Calculated properties

* Nb2VCN2 in Pm, P substituting for C (site 1 of 2), 1 in 4: HSE12 electronic DOS in a window of about ±0.4 eV centered on the Fermi energy 0.290 states/eV per atom
* D022 TaAl3 in I4/mmm, Pt substituting for Al (site 2 of 2), 1 in 27: r²SCAN electronic DOS in a window of about ±0.4 eV centered on the Fermi energy 0.260 states/eV per atom
* Sc2CuGa2 in C2/m: LDA electronic DOS in a window of about ±0.4 eV centered on the Fermi energy 0.727 states/eV per atom
* In<sub>9</sub>LaY<sub>2</sub> in P4/mmm, no. 123, Pb at the In position (site 3 of 4), 1 in 18: r²SCAN electronic DOS in a window of about ±0.4 eV centered on the Fermi energy 0.432 states/eV per atom
* BaInMgPt<sub>2</sub> in I-4m2, no. 119: HISS electronic DOS in a window of about ±0.4 eV centered on the Fermi energy 0.389 states/eV per atom, polycrystalline shear modulus in the Voigt-Reuss-Hill approximation 23.62 GPa, VRH-averaged elastic modulus E 64.23 GPa, C<sub>11</sub> 101.7 GPa, C<sub>12</sub> 51.07 GPa, C<sub>13</sub> 66.86 GPa
* FeMoV<sub>6</sub> in Pm-3, no. 200, neutral antisite vanadium on the Mo sublattice, 32-atom cell: HSE06 electronic DOS in a window of about ±0.4 eV centered on the Fermi energy 0.790 states/eV per atom
* InMg<sub>2</sub>Pd<sub>9</sub> in P4/mmm, no. 123, Al at the In position, 1 in 4: PBEsol electronic DOS in a window of about ±0.4 eV centered on the Fermi energy 0.835 states/eV per atom
* Al<sub>3</sub>Au<sub>4</sub>La<sub>2</sub>Si in P-4m2, no. 115, Zn at the Au position (site 1 of 3), 1 in 16: PBEsol electronic DOS in a window of about ±0.4 eV centered on the Fermi energy 0.484 states/eV per atom
* Mo<sub>2</sub>TaW<sub>3</sub> in P4/mmm, no. 123: HSE06 electronic DOS in a window of about ±0.4 eV centered on the Fermi energy 0.342 states/eV per atom
* Hf<sub>4</sub>InN<sub>3</sub> in P6<sub>3</sub>/mmc, no. 194, C at the N position (site 2 of 2), 1 in 18: PBEsol electronic DOS in a window of about ±0.4 eV centered on the Fermi energy 0.238 states/eV per atom
* Bi<sub>2</sub>Cu<sub>2</sub>InO<sub>4</sub>Se<sub>2</sub> in I4/mmm, no. 139, Sn at the Bi position, 1 in 8: r²SCAN electronic DOS in a window of about ±0.4 eV centered on the Fermi energy 0.238 states/eV per atom
* Fe4Pt4Ni5 in P-1: LDA electronic DOS in a window of about ±0.4 eV centered on the Fermi energy 0.958 states/eV per atom, spin polarization P close to the Fermi level -50.11 %, maximum local spin moment 2.873 μB
* C<sub>3</sub>HfNb<sub>2</sub> in P-3m1, no. 164, Ta at the Nb position, 1 in 8: PBEsol electronic DOS in a window of about ±0.4 eV centered on the Fermi energy 0.305 states/eV per atom
* BaScAu in P4/nmm, Hf substituting for Sc, 1 in 8: HSE06 electronic DOS in a window of about ±0.4 eV centered on the Fermi energy 1.060 states/eV per atom
* Hf<sub>2</sub>Se<sub>3</sub>TaTe<sub>3</sub> in Cm, no. 8: r²SCAN electronic DOS in a window of about ±0.4 eV centered on the Fermi energy 0.371 states/eV per atom
* RuO2 in Pa-3, Gd substituting for Ru, 1 in 8: PBEsol electronic DOS in a window of about ±0.4 eV centered on the Fermi energy 0.597 states/eV per atom, spin polarization P close to the Fermi level 2.29 %, net magnetic moment of the simulation cell (spin only) 6.72 μB, maximum local spin moment 6.710 μB